A random atom in InGaZnO₄ quenched into the amorphous state at 3 K ps⁻¹ (no defects) was studied in HSE06 ΔSCF on r2SCAN geometries (remark: not checked against measurements; a learned potential made the glass), where its core-level Zn 2p binding-energy shift (relative to its element's mean in the defect-free film, highest of 16 sites) equals 0.39 eV, its scatter (1σ) of the core-level Zn 2p binding-energy shift (over 16 sites) equals 0.31 eV and its core-level Zn 2p binding-energy shift (relative to its element's mean in the defect-free film, mean over the 12 sites where it's bonded to 4 O) equals 0.08 eV.